Computed values

Compound & Space group & Case & Theory & Remark & Result \\
\hline
Si(100)-(2×1):H,OH with one of each on every dimer and all OH along the same edge of the row & - & Sn atom (bonded to 4 Cl, and to O of the surface) of intact adsorbed SnCl4, θ = 0.85 nm⁻² & r2SCAN on r2SCAN+rVV10 geometries & the surface is metastable, as it has a lower form; at best metastable, as a reacted form is lower; less sure, as electrons probably drifted into a level that the hole pulls down & Bader charge on Sn in the core-hole state, including the charge of the hole 2.17 e; increase in the adsorbate's Bader electron population with the core hole (an overestimate of the charge transfer) 0.53 \\
intermediate of the gas-phase protolysis Ru(C2H5)Cp(CO)2 + CH3CH(CH3)OH → Ru(CH3CH(CH3)O)Cp(CO)2 + C2H6 & - & singlet, in which the incoming O or N is bound to a CO's carbon, off the path & ωB97X-D3(BJ) & - & r_H–C (bond formed during the reaction) 1.14 Å; Mayer bond order (MBO) of the H–C bond created during the reaction 0.78 \\
cubic Y₂O₃ & Ia3̄, no. 206 & point defect Sb(Y), charge -3, spin 1/2, on the Y site with 6 O at a mean 2.28 Å, about C2 symmetry, nucleus: O with 4 Y at 2.19 to 2.33 Å, 3.73 Å from the atom with the most spin, mean of 2 alike & HSE06 & this charge is never the stable one & ¹⁷O HFC principal value A_ii (lowest in magnitude) -11.4 MHz; intermediate-magnitude principal value of the ¹⁷O hyperfine tensor -11.6 MHz; oxygen-17 hyperfine interaction tensor eigenvalue farthest from zero -23.5 MHz; core spin-polarisation contribution to A_iso(¹⁷O) 3.07 MHz \\
wurtzite-phase Al₀.₆₇Sc₀.₃₃N(0001) layer between two platinum (111) contacts held at the same potential & - & 8 cation planes thick, ordered alloy with zigzag chains of the rarer cation, fcc Pt strained to fit the film, abrupt single-domain model, with Al in place of the metal of the electrode's first plane at its top interface, polarized toward the top interface, at the interface that the polarization points toward & r2SCAN+rVV10 & not checked against measurements; an electrode reconstructed & Al–Al contact density across the film/electrode interface 3.6 per nm²; length of the closest film–electrode Al···Al contact 2.76 Å; mean contact length d_mean between the film's aluminum and the electrode's aluminum 2.76 Å; areal density of Sc(film)–Al(electrode) contacts 10.9 per nm²; smallest interatomic separation between film-side Sc and electrode-side Al 3.13 Å; average Sc(film)–Al(electrode) bond length 3.14 Å \\
SiO₂-on-Si(001) system compressed by 1.5% along both in-plane axes & - & Si atom (bonded to 4 Si at 2.33 to 2.34 Å; 2.6 Å from the defect's centre; 8.9 Å into the Si from the other interface) at interstitial H (charge -1; 9.0 Å into the Si from the interface) in a stack & HSE06 ΔSCF & atoms' shifts narrowly missed their lab check; one small model of the interface; the frozen core made Si's shifts 12% too large in test molecules & Si 2p core-level shift relative to the mean binding energy inside defect-free Si -0.58 eV \\
reactant complex of the gas-phase ligand exchange Ta((CH3)3CN)(N(CH3)2)3 + SiH2Cl2 → TaH((CH3)3CN)(N(CH3)2)2 + SiHCl2N(CH3)2 & - & multiplicity = 1 & ωB97X-D3(BJ) & - & d(Ta–N) for the bond broken by the reaction 2.19 Å; Mayer bond order of the Ta–N bond broken in the reaction 0.55; d(Si–H) for the bond broken by the reaction 1.48 Å; Mayer bond order of the Si–H bond broken in the reaction 0.92; r_Ta–H (bond formed during the reaction) 3.38 Å; Mayer bond order (MBO) of the Ta–H bond created during the reaction 0.03 \\
monoclinic HfO2 & P21/c & Sc on Hf's site next to a vacancy of O, on the O site with 3 Hf neighbours at a mean 2.08 Å, net spin 0 μB at charge +1 and 1 μB at charge 0, in a metastable form at charge 0 & HISS & the host also self-traps holes; such barriers missed their lab check, and real ones can be far lower & classical hole capture barrier at charge 0 from the configuration coordinate diagram 2.46 eV; hole capture barrier from Marcus theory (initial charge state 0) 2.06 eV \\
W & Im-3m & ordered alloy with Ca on 1 of 16 W sites, neutral W15Ca cell of symmetry Pm-3m, in tension along [100], other stresses relaxed & r2SCAN & - & strain energy at 15% tensile strain 268.9 meV per atom; strain energy at 17.5% tensile strain 331.4 meV per atom \\
a-TiSi₂O₆ & - & one Ar atom, most stable site in a single supercell, center 3.07 Å from the nearest unperturbed host atom, shortest guest–host distance d(Ar–O) = 3.14 Å & PBE0-D3(BJ) on r2SCAN+rVV10 geometries & not checked against measurements; a learned potential made the glass & energy of solution from the gas phase (negative if energetically favourable) -0.23 eV \\
the gas-phase dissociative ionization e⁻ + WCl5(NEt2) → WCl4(NEt2)⁺ + Cl + 2 e⁻ & - & - & B2GP-PLYP-D3(BJ)//ωB97X-D3(BJ) & not checked against measurements & 0 K thermochemical limit for the reaction 9.83 eV \\
3C-SiC(001) 2×1 covered by H & - & reaction SiHCl(g) + H* → SiH2Cl* (insertion in a surface bond) at a surface Si atom, A = 1.52 nm² per surface cell & RPBE//r2SCAN+rVV10 & not checked against measurements & forward reaction barrier from the adsorbed state 0.17 eV; transition state energy with respect to the isolated reactants 0.01 eV; ΔE‡_rev 1.51 eV \\
baddeleyite (ZrO₂) & - & point defect La(Zr), net magnetization 2 μB (q = +1), 1 μB (q = 0) & r2SCAN + one-dimensional multiphonon theory with HSE06 coupling & the same atoms are lower as another defect; one charge would lose its carrier to a band; the host also self-traps holes; from an extrapolated curve; such values missed their lab check badly, and real capture can be far faster & direct MPE hole capture cross section at room temperature (initial charge 0) 6.5e-18 cm² \\
amorphous oxide with a metal composition of In:Ga:Zn = 5:1:3 & - & In atom (bonded to 4 O; to 5 O without the defect; 2.58 Å from the defect) at an O vacancy (charge +2; the missing O was bonded to 2 In and 2 Zn; nearest metals Zn at 2.4 Å, In at 2.6 Å, Zn at 2.6 Å, In at 2.7 Å and In at 3.3 Å) & LAK on r2SCAN geometries & such values missed their lab check, which had only other elements; a learned potential made the glass; includes a lasting rearrangement of the glass & ¹¹⁵In nuclear quadrupole coupling constant (C_Q) 211 MHz \\
reactant complex (RC) for the abstraction Pt(CH₃)₂(CO)₂(g) + CH₃(g) → Pt(CH₂)(CH₃)(CO)₂(g) + CH₄(g) & - & calculated as a doublet & r2SCAN-D4//ωB97X-D3(BJ) & not checked against measurements & H − H(separated reactants) at 298 K -21.8 kJ mol⁻¹ \\
homogeneous gas reaction in which Ga(C₂H₅)(CH₃)₂ and Al(CH₃)₃ swap ligands to yield Ga(CH₃)₃ and Al(C₂H₅)(CH₃)₂ & - & - & ωB97M-V//ωB97X-D3(BJ) & not checked against measurements & H(products) − H(reactants) at 298 K 3.2 kJ mol⁻¹; Δ_rG(100 °C, 1 bar) 3.4 kJ mol⁻¹; Δ_rG(200 °C, 1 bar) 3.5 kJ mol⁻¹; Δ_rG(300 °C, 1 bar) 3.6 kJ mol⁻¹; Δ_rG(400 °C, 1 bar) 3.6 kJ mol⁻¹ \\
bare, distorted (100) surface of cubic TaN & - & surface Ta atom (bonded to H and 5 N; 0.6 Å below the adsorbate-free surface's top heavy atom; one of 3 alike) beside reacted SiH3Cl (split into SiH2 (on N and Ta), H (on Ta) and Cl (on Ta)), θ = 0.65 nm⁻² & RPBE ΔSCF on r2SCAN+rVV10 geometries & its lab check passed, but had no case like this; the thin slab distorts; the surface is metastable, as it has a lower form; the slab is probably too thin, so it may be 0.4 eV off; other products may be lower & ΔE_B(Ta 4f7/2) relative to the substrate line -0.32 eV \\
MgO(111) hydroxylated to 13.1 bridging OH per nm² & - & band of the O-H stretch of hydrogen-bonded OH bonded to three Mg (the lower in wavenumber of 2 such; one mode per cell) at the reacting site after the step O-H* + Hf(NMe2)4 → O-Hf(NMe2)3* + HNMe2, in-plane cell area of 0.9 nm² & r2SCAN+rVV10 & such values missed their lab check in r2SCAN+rVV10; the product may have lower forms & harmonic normal-mode frequency 3447 cm-1; ν̃_harm with H replaced by ²H 2514 cm-1 \\
rhombohedral perovskite LaAlO₃ & - & N(O)–N(O) center, minimum-energy configuration at every charge state & r2SCAN & rough, as the host's stress is far from linear; the supercell may bias an open shell's anisotropy; not checked against measurements & change in formation energy per unit tensile biaxial strain in the (001) plane for charge state +3 with the Fermi level at the valence band maximum -293 meV/%; strain derivative of the defect formation energy for uniaxial stress along [100] (tensile strain positive), charge state +3, E_F at the VBM, minimum over defect orientations -78 meV/%; maximum strain derivative of the defect formation energy over orientations, uniaxial tension along [100], charge state +3, Fermi level at the VBM -43 meV/% \\
Sn in place of one Si atom 0.4 Å below the Sc-terminated ScSi(010) surface & - & axes c < a < b & RPBE on rescaled rev-vdW-DF2 geometries & the same calculation in rev-vdW-DF2 missed its lab check on pure metals; reference state: run without spin, though it may be magnetic & E_seg (vs. equivalent site 5.4 Å deep, negative when this site is preferred) -0.61 eV \\
β-Ga₂O₃ & - & Hf(Ga)–Li(Ga) center, minimum-energy configuration at every charge state & DD-r2SCAN & the supercell may bias an open shell's anisotropy; not checked against measurements & minimum principal component of the elastic dipole tensor for q = 0 (positive = expansive) 11.0 eV; intermediate eigenvalue of the elastic dipole tensor in charge state 0 (positive for lattice expansion) 13.2 eV; maximum eigenvalue of the elastic dipole tensor P_ij for q = 0 (positive = expansive) 15.5 eV \\
the gas-phase protolysis SiHF3 + H2 → SiH2F2 + HF & - & - & PBE0-D3(BJ)//ωB97X-D3(BJ) & - & H(products) − H(reactants) at 298 K 140.2 kJ mol⁻¹ \\
reaction Ru(PhEt)(chd)* → Ru(cyclo[CH2CHCHCHCHCH])(PhEt)* + H* on Ru(0001) precovered with 7.5 CO per nm² & - & 1.59 nm² cell, PhEt: ethylbenzene, chd: 1,3-cyclohexadiene & rev-vdW-DF2 & this method missed its lab check on clean surfaces' barriers & E_a from the adsorbed reactant 0.66 eV; coverage-induced shift of the transition-state energy from its clean-surface value, both relative to the gas phase -0.54 eV \\
reaction Ni(dmap)2* → Ni(CH3N(CH3)CH2C(CH3)O)(dmap)* + H* on Ni/Si-terminated NiSi(111) precovered with 3.9 CH3 per nm² & - & 1.54 nm² cell, dmap: 1-dimethylamino-2-propoxide & harmonic transition-state theory on RPBE//rev-vdW-DF2 & the barrier may be far too high, as the path may not begin at the reactant's lowest pose; the layer rearranges into a higher form than its reference, and a lower one may exist; may be too fast, as any rise to the separated fragments isn't counted & decadic logarithm of the reactive sticking coefficient at 300 °C in the absence of blocking by the layer -29.6 \\
hydroxylated α-Al₂O₃(0001) with a bridging OH density of 15.3 nm⁻² & - & band of the symmetric Mo-F stretch of F bonded to Mo (one mode per cell) at the reacting site after the step O-H* + O-MoF5* → (O)2MoF4* + HF (earlier: MoF6 binds at O-H and loses F as HF), in-plane cell area of 1.4 nm² & PBEsol & not checked against measurements; the product may have lower forms; less sure, as it couples to atoms that were held & infrared intensity per cell for polarization perpendicular to the surface 41 km/mol \\